DFT results

According to r²SCAN+rVV10, Mo(CO)6 adsorbed on a full inhibitor layer of benzenethiol (bound by PhSH → C6H5S* + ½ H2; 2.0 per nm²), less one molecule per cell, on bare molybdenum(110) (simulation cell cross-section 1.54 nm²) (remark: the adsorbed molecule has taken so much charge that it has all but reacted) has a minimum interatomic distance between C of the adsorbed molecule and Mo of the substrate surface of 2.15 Å, a Δz of the precursor's Mo from the undisturbed layer's top heavy atom, positive above it of 0.2 Å and a q_Bader of the adsorbed molecule of -3.46 e.